First-principles data

Compound	Space group	System	Theory	Remark	Electron band mass [m0]	expt.
33R-silicon carbide	R3m, No. 160	-1% [1-100] uniaxial strain	DFT-PBE	doubtful: the k-points may have missed a band edge, or a crossing of bands	0.50	unstrained SiC (α, wurtzite, P63mc): electron mass = 0.6 m_e
Sr2HfTiO6	Amm2	-2.4% uniaxial strain along [100]	DFT-r2SCAN	doubtful	2.11	-
rock-salt ZnO	Fm-3m	-1.6% biaxial strain in the (001) plane	WC	-	0.19	unstrained ZnO (P63mc): electron mass = 0.24 m_e (298 K)
ScB3N4	Imm2	at 3 GPa	mBJ	-	0.52	-
zinc indium selenide	Aem2, No. 39	biaxially strained by +2.4% in the (001) plane	SCAN	-	0.14	-
BaCaZr2O6	Fm-3m, No. 225	-	vdW-DF-cx	-	0.49	-
scandium niobate	Cmmm, No. 65	shear strain of +1.2% between the [100] and [001] directions	DFT-r2SCAN	-	0.87	-
BiAlO3	R3m, No. 160	biaxially strained by +1% in the (0001) plane	GLLB-SC	-	0.36	-
maricite NaMnPO4	Pnma	-0.5% biaxial strain in the (100) plane	DFT-PBEsol	not the ground state	1.18	-
Sc2GaAlO6	R3, No. 146	-	DFT-r2SCAN	-	2.45	-
lithium gallium oxide	P4/mmm, No. 123	-0.8% [001] uniaxial strain	PW91	-	0.21	-
sinoite (disilicon dinitride oxide)	-	+2% [100] uniaxial strain	DFT-PBE	-	0.46	-